Calculated properties

Within r2SCAN, Na3PdAs3 (sodium palladium arsenide) (space group No. 12) is found to have a compression modulus of 45 GPa. Within r²SCAN+rVV10, a V_{Te}^{0} center in Ag2HgGeTe4 (space group No. 121) is found to have a vacancy-induced change in total magnetic moment of 0.00 μB. intermetallic Fe2Al3 (space group No. 139) was studied in OFR2 (remark: the magnetic order is undecided), where its net magnetization equals 0.03 μB/atom. A (001) slab of ZrNbP (zirconium niobium phosphide) (space group No. 62) was studied in r2SCAN, where its work function equals 3.93 eV. intermetallic Co2Al5 (space group No. 194) was studied in r2SCAN, where its compression modulus equals 139 GPa. Within r2SCAN, Tm2S3 (thulium sulfide) (space group No. 11) (remark: 4f moments left out) is found to have a net magnetization of 0.00 μB/atom. The (010) surface of Sr4Sn2Se9 (space group Pbam) was studied in r²SCAN+rVV10, where its specific surface energy equals 0.63 J/m². K6Si2O7 (space group No. 14) was studied in evGW0 from r²SCAN, where its evGW0 direct band gap equals 7.07 eV. Within BEEF-vdW, on RPBE's structures, a (001) slab of Sc5Sb4Se (space group No. 87) (slab: large) is found to have a BEEF-vdW oxygen adsorption energy E_ads of -0.43 eV. Cu2PSe3 (space group No. 44) was studied in r2SCAN, where its shear modulus μ equals 28 GPa and its E equals 73 GPa. Within r2SCAN, a (210) slab of cubic PtBi2 is found to have a specific surface energy of 0.69 J/m². Within r2SCAN, Zn4CrSn3P16O48 (space group No. 1) is found to have a compression modulus of 33 GPa. Within PBEsol, a (111) slab of Ca7GeRu16O48 (space group No. 8) (remark: may be polar) is found to have a specific surface energy of 0.79 J/m². ErWN2 (erbium tungsten nitride) (space group No. 62) was studied in r2SCAN, where its V/N equals 11.7 A^3/atom. Within r2SCAN, a (11-20) slab of intermetallic Zr6RuBi2 (space group No. 189) is found to have a specific surface energy of 1.33 J/m². Tl2Ti4(NO4)(PO4)5 (space group No. 5) was studied in HSE06, where its formation energy from the elements equals -2.27 eV atom⁻¹.